{"formula": "delafossite CuGaO2", "sg": "R-3m", "xc": "HSE06 hybrid DFT", "ΔHf [eV/atom]": -1.43}
{"formula": "Cu2ZnSiSeS3", "sg": "No. 8", "xc": "HSE06 hybrid DFT", "calculated energy gap [eV]": 2.26}